Simulation summary

[LAK] Al on Ti's site in a stack of amorphous ZrO2 between TiN(001) electrodes with 5.2 more O per nm², in the electrode's outer plane at interface 1, at a site bonded to 5 N + 1 O, 8.6×10¹³ per cm² (remark: one site in one model): Bader charge of the Al atom = 2.55 e
[ωB97M-V//r²SCAN+rVV10] pristine amorphous HfO2 surface, etch step SOCl2(g) → Cl (on 1 Hf) + SOCl (on 1 Hf and 1 O), with the surface's O-Hf formed, and Hf-O parted (SOCl2 breaking its S-Cl bond), 1.19 nm² cell (remark: not checked against measurements; one patch of a glass that a learned potential made): activation barrier (from the adsorbed state) = 0.45 eV, transition-state energy (relative to the separated reactants) = -0.99 eV, reverse barrier = 2.16 eV
[rev-vdW-DF2] P in a subsurface interstitial site of stepped Ir(211), 1.4 P atoms/nm², most stable site up to 2.15 Å deep (remark: a host atom moved far off its site; metastable, as a structure with a displaced host atom lies lower): height of P above the clean surface's top atoms = -1.41 Å, distance from P to the nearest Ir = 2.22 Å, Bader charge of P = 0.52 e
[HSE06] hafnium silicate (I4_1/amd, no. 141), F–N complex (F(O)–N(O)), charge -1, spin 1/2, about Cs symmetry, nucleus: Hf with 1 N at 2.08 Å, 6 O at 2.11 to 2.32 Å and 1 F at 2.29 Å, 3.37 Å from the atom with the most spin (remark: this charge is never the stable one; the isotropic part lacks core polarization): isotropic ¹⁷⁷Hf hyperfine coupling a = 31.2 MHz, axial ¹⁷⁷Hf hyperfine coupling b (A∥ = a + 2b) = 1.59 MHz
[r²SCAN+rVV10] amorphous SiO2 with 4.1 OH per nm², band of the Si-O stretch of O bonded to Hf and Si (mixed with the symmetric Hf-O stretch of O bonded to Hf and Si; the higher in wavenumber of 2 such; one mode per cell) at the reacting site after the step O-H* + O-HfBr3* → (O)2HfBr2* + HBr (earlier: HfBr4 binds at O-H and loses Br as HBr), 1.5 nm² cell (remark: such values missed their lab check in r2SCAN+rVV10; one small patch, and a learned potential made the glass; the product may have lower forms): harmonic wavenumber = 1073 cm-1, harmonic wavenumber with D in place of H = 1071 cm-1
[r²SCAN+rVV10] Pca2_1 ZrO2 (111) slab in vacuum (6 cation layers), polar axis c, with 1 × (OH⁻ added on the positive face and H⁺ added on the negative face), doped with 1 Sr for Zr and 1 O vacancy per 46 Å² cell, dopants in the outermost cation layer at the polarization's negative face (remark: this method missed its lab check; includes a lasting rearrangement of the host; the doped film is only metastable with the dopants in the middle): segregation energy from the film's middle (negative if favorable) = -2.467 eV per Sr
[HSE06] HfO2 (polar orthorhombic Pca2₁) doped with Eu on 18.8% of the cation sublattice and charge-balanced by vacancies on 4.69% of O sites, stress-free, one quasi-random Hf26Eu6O61 cell, single domain, axis 1 the long one and 3 along the polarization as counted from fluorite (remark: not checked against measurements; the polar phase is strongly distorted; a more distorted form of the stress-free polar phase is lower): elastic constant C11 = 304 GPa, elastic constant C22 = 366 GPa, elastic constant C33 = 369 GPa, elastic constant C23 = 123 GPa, elastic constant C13 = 105 GPa, elastic constant C12 = 119 GPa
[HSE06-D3(BJ)//r²SCAN+rVV10] Br/Si(111) at a coverage of one Br on every top-layer Si atom, etch step (*Si)3SiBr + H2O(g) → (*Si)2SiBr(OH) + *SiH (H2O breaking the Si-Si back bond), 1.15 nm² cell (remark: not checked against measurements): adsorption energy before reaction (negative if bound) = -0.15 eV
[r²SCAN on HSE06 geometries] monoclinic ZrO2 (P21/c), Hf on Zr's site next to N on O's site, charge +2, spin 1/2, on the O site with 3 Zr at a mean 2.09 Å, about C1 symmetry, nucleus: Zr with 7 O at 2.03 to 2.29 Å, 3.12 Å from the atom with the most spin: quadrupole coupling eQVzz/h of ⁹¹Zr = -34.3 MHz, net spin on the atom (in its Voronoi cell) = 0.012 electrons
[r²SCAN+rVV10] Pca2_1 Hf0.5Zr0.5O2 (111) slab in vacuum (6 cation layers), polar axis c, Hf and Zr in alternate planes, with 1 × (OH⁻ added on the positive face and H⁺ added on the negative face), doped with 2 Y for Hf and 1 O vacancy per 45 Å² cell, dopants in the middle layers (remark: not checked against measurements; the doped film is only metastable): mean effective coordination number of Y = 7.35, mean bond length of Y = 2.322 Å, mean Bader charge of Y = 2.25 e, shortest distance from Y to Y = 3.69 Å, shortest distance from Y to O vacancy = 3.48 Å, mean change in the bond vectors far from the dopants = 0.06 Å
[r²SCAN on HSE06 geometries] α-alumina (R-3c, no. 167), Be dopant on an Al site, charge 0, spin 1/2, about C1 symmetry, nucleus: Al with 6 O at 1.82 to 1.97 Å, 1.87 Å from the atom with the most spin: quadrupole coupling eQVzz/h of ²⁷Al = -2.09 MHz, net spin on the atom (in its Voronoi cell) = -0.007 electrons
[LAK on r²SCAN geometries] non-crystalline In–Ga–Zn oxide with [In]:[Ga]:[Zn] = 2:1:2, O atom (bonded to 2 In and 1 Ga; 3.27 Å from the defect) at interstitial H (charge +1; as a hydroxyl; nearest metals Zn at 2.4 Å, In at 2.7 Å, In at 2.7 Å, In at 2.8 Å and Zn at 2.9 Å) (remark: such values missed their lab check; a learned potential made the glass): quadrupole coupling C_Q of ¹⁷O = 4.45 MHz